First-principles data

| crystal | case | method | remark | solute binding energy relative to a substitutional site in bulk Ru, negative if bound [eV] |
|---|---|---|---|---|
| V in hcp Ru at the symmetric tilt grain boundary with boundary plane (10-12) and rotation axis [1-210] | Ru substitutional site, 1.9 Å off the boundary plane, 1 solute/0.69 nm² | r²SCAN | this method missed its lab check | -0.20 |